DFT results

gas-phase dissociative attachment (e + W(OH) → OH + W⁻) by ωB97M-V//ωB97X-D3(BJ) (remark: not checked against measurements; includes a large, rough spin-orbit shift; a ground state's spin is unsure) => thermochemical threshold at 0 K 3.59 eV
amorphous gallium-zinc oxide (1:2 Ga:Zn), O atom (bonded to 2 Ga; to 2 Ga and 1 Zn without the defect; 1.43 Å from the defect) at interstitial H (charge -1; as a hydroxyl; nearest metals Zn at 2.3 Å, Zn at 2.4 Å, Ga at 2.6 Å, Ga at 2.6 Å and Ga at 2.9 Å) by r2SCAN (remark: such values missed their lab check; a learned potential made the glass; metals trap two of the electrons, and in HSE06 such forms are almost never as stable as charge +1) => C_Q(¹⁷O) -5.61 MHz, electric field gradient asymmetry parameter 0.39
bare W(110), reaction C4H12NSi* + H2O → C4H13NSi + OH* at a full inhibitor layer of bis(dimethylamino)dimethylsilane (bound by SiMe2(NMe2)2 → SiC4H12N* + C2H6N*; 1.3 per nm²), 1.48 nm² cell by optB88-vdW//r2SCAN+rVV10 (remark: r2SCAN+rVV10 missed its lab check on layers' densities and losses; the products lie above the transition state) => barrier height measured from the adsorbed state 0.26 eV, E_TS relative to the separated reactants 0.07 eV
a-InGaZnO4 cooled at a rate of 270 × 10¹² K/s, O atom (of a hydroxyl; neighbours Zn at 2.15 Å (which has 3 O), In at 2.18 Å (6 O), In at 2.37 Å (5 O); H at 0.977 Å; 0.98 Å from the defect) at interstitial H (charge -1; as a hydroxyl; nearest metals Ga at 2.4 Å, In at 2.5 Å, Zn at 2.5 Å, In at 2.8 Å and In at 2.8 Å) by r2SCAN (remark: not checked against measurements; a learned potential made the glass; metals trap two of the electrons, and in HSE06 such forms are almost never as stable as charge +1; includes a lasting rearrangement of the glass; without the cell's charged background, about 0.2 eV higher per unit of positive charge; with the core hole its sign may differ) => initial-state O 1s core-level binding energy shift relative to the O average in the defect-free film 0.59 eV, defect-induced initial-state shift in the O 1s binding energy of the same atom 0.68 eV
aqueous [Pt(C5H7O2)(H2O)2]⁺, square planar, singlet, ligand bound by 2 carbonyl O; ligand, in any protonation state: acetylacetonate by ωB97M-V/SMD//B3LYP-D4 with no outer waters => net atomic charge of platinum from intrinsic atomic orbitals 0.92 e, intrinsic atomic orbital charge on the acetylacetonate ligand -0.34 e, mean net charge per inner-sphere water molecule in the intrinsic atomic orbital basis 0.21 e, partial charge on the most positive H atom from intrinsic atomic orbital analysis 0.453 e
Si(111), with one Br on each top Si atom, etch step (*Si)3SiBr + Br2(g) → (*Si)2SiBr2 + *SiBr (Br2 breaking the Si-Si back bond), 1.15 nm² cell by r2SCAN+rVV10 (remark: not checked against measurements; an adsorbed atom ends beneath the surface) => lowest reaction energy found among the sites, separated reactants to product 3.13 eV
pseudomorphic Nb on clean Ta-terminated θ-TaN(0001) by PBEsol (remark: the same calculation in r2SCAN+rVV10 missed its lab check on wetting) => formation energy per atom of monolayer 1 relative to the unstrained bulk metal (negative = wetting) -0.20 eV, incremental formation energy per atom of layer 2 vs. unstrained bulk metal 0.12 eV, incremental formation energy per atom of layer 3 vs. unstrained bulk metal 0.10 eV, change in surface free energy from the first ML at 0 K, with the metal chemical potential set to the bulk metal -0.43 J m⁻²
CsCl-type IrAl(110) roughened by a compact island of about half a monolayer of its own atoms, A = 101 Å² per surface cell by r2SCAN (remark: not checked against measurements; a wider cell would probably scatter more) => k∥-conserving fraction of electron reflection 0.76, share of reflected electrons that change band 0.15